Calculated properties

## NbTa2VC4 (space group No. 119), neutral vacant niobium site (Va_Nb), 32-atom cell, from the pure elements
r²SCAN+SOC results
defect formation energy: 4.49 eV

## Pt4SSe4Te3 (space group No. 1)
hybrid DFT (HSE06) results
near-Fermi-level density of states (DOS, window half-width ≈ 0.4 eV): 0.206 states/eV per atom

## NiZr5Sb3 (space group No. 193)
PBEsol+DMFT results
largest persistent d-electron local moment in the paramagnet: 0.077 μ_B
largest instantaneous d-shell magnetic moment: 1.065 μ_B

## PdCo, film with its surfaces parallel to the (0001) planes, about 8 Å thick ({111} on the underlying cubic axes)
DFT (LDA) results
near-Fermi-level density of states (DOS, window half-width ≈ 0.2 eV): 1.131 states/eV per atom
spin polarization P close to the Fermi level: -58.33 %
max. atomic spin moment m_s: 1.777 μ_B

## CuMoTi2(110) surface (space group No. 123), 8.9 Å film
hybrid DFT (HSE06) results
work function Φ: 4.45 eV

## Hf4SSe6Te (space group No. 156), neutral vacant hafnium site (Va_Hf) (site 2 of 4), 36-atom cell, from the pure elements
HSE06+D3(BJ) results
remark: doubtful: it includes the strain energy of another functional's geometry
defect formation energy: 9.01 eV

## GdVO3 (space group Pnma), (001) surface, 7.9 Å film
DFT-PBEsol results
remark: not the ground state
work function Φ: 3.17 eV

## stannite SnCdCu2Se4, iron replacing tin (Fe_Sn), 1 in 4
r²SCAN+rVV10 results
ΔE_sub: 0.54 eV

## GaPt3(101) surface (space group No. 140), 4.5 Å film
DFT-PBEsol results
remark: doubtful
near-Fermi-level density of states (DOS, window half-width ≈ 0.2 eV): 0.927 states/eV per atom

## In6TeO12 (space group No. 148), sulfur replacing oxygen (S_O) (2-fold site), 8.33% S
DFT (r2SCAN) results
length of lattice vector a: 9.837 angstrom
unit-cell parameter c: 9.224 angstrom
average distance from the dopant site to its nearest neighbor: 2.390 angstrom
per-atom volume change ΔV/V_0: 6.131 %

## Al4AgCo2 (space group No. 166)
MACE-MPA-0 (machine-learned potential) results
enthalpy of formation: -0.18 eV/atom

## Ag2CaLi2P2 (space group No. 166)
DFT-PBEsol results
bulk modulus K: 62 GPa

## Al4CuCo3 (space group No. 123), neutral vacant aluminum site (Va_Al) (13-fold site), 32-atom cell, from the pure elements
DFT (r2SCAN) results
defect formation energy: 2.49 eV

## B20 NiSi, rhodium replacing nickel (Rh_Ni), 1 in 16
DFT (r2SCAN) results
near-Fermi-level density of states (DOS, window half-width ≈ 0.4 eV): 0.316 states/eV per atom

## InZn2AgTe4 (space group No. 121), gold replacing zinc (Au_Zn), 1 in 8
r²SCAN+SOC results
remark: doubtful: it includes the strain energy of another functional's geometry
ΔE_sub: 1.34 eV

## Ru3Sr2O8(110) surface (space group No. 12), 16.2 Å film
DFT (r2SCAN) results
ionization potential (IP): 3.76 eV